Computed values

[HSE06] RbBrF6 [R-3m], +3% biaxial strain in the (10-10) plane: unit-cell edge length c = 8.041 Å, density ρ = 3.162 g/cm³, nearest-neighbor distance averaged over all atoms = 1.999 Å, shortest F–neighbor distance in the first coordination shell = 1.860 Å, distance from fluorine to the furthest atom in its first coordination sphere = 1.863 Å, (101̄0) out-of-plane strain = -1.704 %
[PET-OMat-S (machine-learned potential)] Mg₂Ba₂As₂O [P6₃/mmc, #194]: second-order elastic constant C44 = 35.42 GPa, Poisson's ratio (Hill) = 0.255, longitudinal wave velocity of the polycrystalline aggregate = 4.304 km s⁻¹, transverse elastic wave velocity in the polycrystal = 2.470 km s⁻¹, Debye temperature Θ_D from the average sound velocity = 276.9 K